Calculated properties

- the transition state of the gas-phase protolysis Si(CH3)3(N(CH3)2) + PH3 → CH3N(CH3)Si(CH3)2PH2 + CH4, singlet path: ωB97X-D3(BJ) absolute value of the imaginary frequency 997 cm^-1, internuclear distance R(Si–H) of the additional bond between the two reactant fragments 1.76 angstrom, Si-H MBO (additional reactant–reactant bond) 0.22, total Hirshfeld charge of the reactant 1 fragment 0.23 e
- InGaZnO₄ in P2/m, technetium-on-gallium substitution, Ga and Zn ordered in rows, charge +1, spin 3/2, about Cs symmetry, nucleus: In with 6 O at 2.13 to 2.23 Å, 3.66 Å from the atom with the most spin, mean of 2 alike: r2SCAN on HSE06 geometries Voronoi spin population of the atom 0.005 electrons